Calculated properties

With rVV10, we obtain for a neutral native cobalt interstitial (Coᵢ) in CoSe [P-3m1] (36-atom cell, Co-rich) a defect formation energy of 1.09 eV.

With DFT (r2SCAN), we obtain for the TaPd₈ (100) surface [I4/mmm] (16.5 Å film) a work function of 4.66 eV.

With rev-vdW-DF2, we obtain for Cd₄ZnTe₅ [Cm] (remark: doubtful: it includes the strain energy of another functional's geometry) an energy of formation of -0.39 eV/atom.

Calculations on a neutral vacancy on the lead sublattice (V_Pb) in Ba₃ScPb₂O₉ [P-3m1] (30-atom cell) with DFT (r2SCAN) (remark: doubtful: the cell, or its vacuum, may be too small for this result) yield a density of states within about 0.4 eV of the Fermi level of 0.504 states/eV per atom.